Computed values

rev-vdW-DF2 gives Co(NO) adsorbed on (110)-oriented, Al/Co-terminated CoAl after prior adsorption of 11.0 O atoms per nm² (periodic surface cell of 0.91 square nanometres) a net Bader charge of the adsorbate of 1.00 e, a work-function difference between the surface with and without the adsorbate of -0.99 eV and a largest harmonic frequency of the adsorbed species of 1874 1/cm.
HSE06 on r2SCAN geometries predicts that an H atom (of a hydroxyl; nearest O at 0.976 and 1.81 Å; its O has Zn at 1.91 Å (which has 4 O), In at 2.30 Å (6 O)) at interstitial H (charge +1; as a hydroxyl; nearest metals Zn at 2.4 Å, In at 2.6 Å, In at 2.8 Å, In at 2.9 Å and In at 3.0 Å) in amorphous indium zinc oxide with an atomic In:Zn ratio of 2:1 (remark: such values missed their lab check, which had only other elements; a learned potential made the glass; the structure isn't a minimum in HSE06) has a ²H quadrupole coupling constant C_Q of 0.256 MHz and an asymmetry parameter of the nuclear quadrupole interaction of 0.09.